Computed values

NaAg<sub>2</sub>PS<sub>4</sub> (space group I-42m, No. 121) / r2SCAN+rVV10 / density ρ: 3.98 g/cm^3 / energy above the convex hull of competing phases: 7 meV/atom / cohesion energy: 3.43 eV atom⁻¹
K<sub>2</sub>Yb<sub>2</sub>Sb<sub>2</sub>F (space group I4/mmm, No. 139) / DFT-r2SCAN / density ρ: 5.30 g/cm^3 / cohesion energy: 3.26 eV atom⁻¹ / DOS at the Fermi level: 0.83 per eV per atom
KTi2F7 (space group P2/m) / r2SCAN+U / density ρ: 3.34 g/cm^3 / energy above the convex hull of competing phases: 3 meV/atom
RbYSe<sub>2</sub> (space group R-3m, No. 166) / DFT-r2SCAN / density ρ: 4.49 g/cm^3 / energy above the convex hull of competing phases: -160 meV/atom / cohesion energy: 4.52 eV atom⁻¹